[r²SCAN+rVV10] (101)-oriented alpha-cristobalite SiO2 with 4.9 Q3 Si-OH surface sites per nm², band of the umbrella of CH3 bonded to C (mixed with the wag of CH2 bonded to C and O; 3 modes per cell) at the reacting site after the step O-H* + Hf(OEt)4 → O-Hf(OEt)3* + EtOH, 1.6 nm² cell (remark: such values missed their lab check in r2SCAN+rVV10; the product may have lower forms): harmonic wavenumber of the lowest mode in the band = 1371 1/cm, position of the band's highest-lying mode in the harmonic approximation = 1381 1/cm